* amorphous In-Ga-Zn oxide (In:Ga:Zn = 1:1:2), Ga atom (bonded to 5 O; to 4 O without the defect; 3.44 Å from the defect) at an O vacancy (charge +2; the missing O was bonded to 4 Zn; nearest metals Zn at 1.9 Å, Zn at 2.2 Å, Zn at 2.4 Å, Zn at 2.7 Å and Zn at 2.9 Å): HSE06 on r2SCAN geometries (remark: such values missed their lab check; a learned potential made the glass) C_Q (e²qQ/h) of ⁷¹Ga -16.5 MHz
* non-crystalline In–Ga–Zn oxide with [In]:[Ga]:[Zn] = 2:1:3, Ga atom (bonded to 4 O; 3.06 Å from the defect) at interstitial H (charge -1; as a hydroxyl; nearest metals Zn at 2.3 Å, Zn at 2.4 Å, Zn at 2.5 Å, Zn at 2.6 Å and In at 2.8 Å): r2SCAN meta-GGA (remark: such values missed their lab check; a learned potential made the glass; metals trap two of the electrons, and in HSE06 such forms are almost never as stable as charge +1; includes a lasting rearrangement of the glass) C_Q (e²qQ/h) of ⁷¹Ga 13.7 MHz, quadrupolar asymmetry parameter η_Q 0.70